HfMnFe4 (space group F-43m) / r²SCAN / crystallographic density D_x: 9.45 g/cm^3 / energy above the convex hull of competing phases: 1 meV/atom / E_coh: 4.84 eV atom⁻¹ / density of states at the Fermi level: 0.61 per eV per atom
tetragonal La₄Rh₂Au (space group I4̄2d) / r²SCAN / crystallographic density D_x: 8.35 g/cm^3 / energy above the convex hull of competing phases: 8 meV/atom / E_coh: 5.04 eV atom⁻¹ / density of states at the Fermi level: 0.95 per eV per atom